crystal	symmetry	functional	result
trigonal TbPd3In2	P-3m1, #164	PBE	volumetric mass density 10.20 g/cc; signed distance to the hull of all other phases (positive above) 17 meV/atom; density of states at the Fermi level 0.44 per eV per atom
rhombohedral CoO(OH)	R3m, #160	HSE06+D3	theoretical E_g 4.13 eV
monoclinic LiGe2N3	Cc, #9	DD-RSH-CAM with spin-orbit coupling	offset of the lowest direct gap above the band gap calculated with DD-RSH-CAM 0.00 eV
CdSO4	Cmcm	HSE06	magnetic moment per atom 0.00 μB per atom